- PtRhCu10 in C2/m, #12: r2SCAN meta-GGA average distance from Rh to its 12 nearest neighbors 2.585 Å, average distance from Pt to its 12 nearest neighbors 2.594 Å